{"compound": "tetragonal CaThH₄", "space_group": "P4/mmm, #123", "method": "r2SCAN meta-GGA", "mean Ca Bader volume [Å3]": 13.6, "mean Th Bader volume [Å3]": 26.2, "mean H Bader volume [Å3]": 10.0}
{"compound": "tetragonal SrAgIn₃", "space_group": "I4mm, #107", "method": "r2SCAN meta-GGA", "ε2 at 3 eV excluding the intraband (Drude) term": 14, "ε2 at 5 eV excluding the intraband (Drude) term": 3.0}
{"compound": "monoclinic CaI₂·4H₂O", "space_group": "P2₁/c, #14", "method": "r2SCAN+rVV10", "mean Ca Bader volume [Å3]": 12.8, "mean O Bader volume [Å3]": 20.6, "mean H Bader volume [Å3]": 2.6, "mean I Bader volume [Å3]": 54.4}
{"compound": "orthorhombic NiGeO₃", "space_group": "Pmma, #51", "method": "r2SCAN+U", "average partial charge on nickel by Bader partitioning [e]": 1.37, "average partial charge on germanium by Bader partitioning [e]": 2.45, "average partial charge on oxygen by Bader partitioning [e]": -1.27}
{"compound": "tetragonal Sr₄GeSe₅", "space_group": "I4, #79", "method": "r2SCAN+rVV10", "size of the Ge NMR quadrupolar coupling CQ [MHz]": 55.2, "highest pure quadrupole resonance frequency of germanium [MHz]": 9.20}
{"compound": "cubic YRu₂", "space_group": "Fd3̄m, #227", "method": "r2SCAN meta-GGA", "mean Y Bader volume [Å3]": 14.3, "mean Ru Bader volume [Å3]": 19.4}
{"compound": "tetragonal Fe₅Co₂", "space_group": "I4/mmm, #139", "method": "r2SCAN meta-GGA", "ε2 at 3 eV excluding the intraband (Drude) term": 18, "ε2 at 5 eV excluding the intraband (Drude) term": 5.2}
{"compound": "orthorhombic BaSrAuSi₃", "space_group": "Fmmm, #69", "method": "r2SCAN meta-GGA", "electron occupation of the 5p subshell per barium atom": 6.0, "EF-referenced center of mass of the occupied Ba 5p partial DOS [eV]": -13.70, "electron occupation of the 5d subshell per gold atom": 9.7, "EF-referenced center of mass of the occupied Au 5d partial DOS [eV]": -5.31, "electron occupation of the 3p subshell per silicon atom": 3.4, "EF-referenced center of mass of the occupied Si 3p partial DOS [eV]": -3.05}
{"compound": "rhombohedral Rb₆ZrF₁₂", "space_group": "R3̄, #148", "method": "r2SCAN meta-GGA", "resistivity × MFP, worst axis [×10⁻¹⁶ Ω m²]": 403, "spin polarisation of the current [%]": -100}
{"compound": "hexagonal Mn₄AlGeC₂", "space_group": "P6̄m2, #187", "method": "r2SCAN meta-GGA", "mean Mn Bader volume [Å3]": 10.2, "mean Al Bader volume [Å3]": 13.6, "mean Ge Bader volume [Å3]": 16.4, "mean C Bader volume [Å3]": 9.3}
{"compound": "orthorhombic NbMn₂Co₃", "space_group": "Cmmm, #65", "method": "r2SCAN meta-GGA", "theoretical E_gap [eV]": 0.00}
{"compound": "monoclinic RbThSe₂F", "space_group": "P2₁/m, #11", "method": "r2SCAN+rVV10", "K0 [GPa]": 26}